First-principles data

orthorhombic AlB3N4 (space group Imm2) (at 4.5 GPa) was studied in PET-MAD-S 1.6+D3(BJ) (machine-learned potential), where its lowest zone-center optical phonon frequency (negative if imaginary) equals -238.3 1/cm. orthorhombic MnFePtNi (space group Pmm2) was studied in r²SCAN, where its mean atomic volume equals 13.2 Å³ per atom. orthorhombic TiTaSi4 (space group F222) ((010)-plane biaxial strain: +2%) was studied in r²SCAN (remark: doubtful), where its E_strain equals 16.85 meV/atom. Within HSE06@PBE, orthorhombic Hf3SiO8 (space group Immm) is found to have a computed VBM–CBM gap of 4.61 eV. Within SevenNet-0 (machine-learned potential), stannite Cu2ZnGeS4 (space group I-42m) is found to have a formation energy of -0.46 eV atom⁻¹. HgZn3Se2Te2 (space group Pmm2) (+1% uniaxial strain along [100]) was studied in WC, where its electron effective mass equals 0.04 m0. monoclinic SnSiO4 (space group P21) ((010)-plane biaxial strain: -0.5%) was studied in HSE06@PBE, where its computed minimum vertical band gap equals 4.385 eV. Within GGA-PBEsol, InGaO3 II ([0001] axis strained uniaxially by +1.5%) is found to have a low-frequency dielectric constant of 12.9.